compound  space group  method  N(EF) [per eV per atom]
hexagonal hafnium monosulfide (HfS)  P6_3/mmc  DFT-r2SCAN  0.33
orthorhombic ZnPtSi  Pnma  DFT-r2SCAN  0.21
orthorhombic Pt5Sc  Cmmm  DFT-r2SCAN  0.95
Ca7Sn2GeN2  Cmmm  DFT-r2SCAN  0.079
orthorhombic FeMn3  Immm  DFT-r2SCAN  0.76
trigonal In2Ag3SbSe6  P-3m1  DFT-r2SCAN  0.14
monoclinic Zn3PdSc6  P2_1/m  DFT-r2SCAN  0.72
hexagonal InCuZr4N2  P-6m2  DFT-r2SCAN  0.54
orthorhombic RhNiW  Imm2  DFT-r2SCAN  0.67
hexagonal Ru3Mo  P6_3/mmc  DFT-r2SCAN  0.98
Nb5Ru6Au  Immm  DFT-r2SCAN  0.84
YRhAg  P63/mmc  DFT-r2SCAN  0.52
orthorhombic SnAuAg6  Pmm2  DFT-r2SCAN  0.27
tetragonal CuNiSr2N  P4/mmm  DFT-r2SCAN  0.47
tetragonal GaZn2Pt9  P4/mmm  DFT-r2SCAN  0.77
tetragonal Rh4CoLa2P3  P-4m2  DFT-r2SCAN  0.57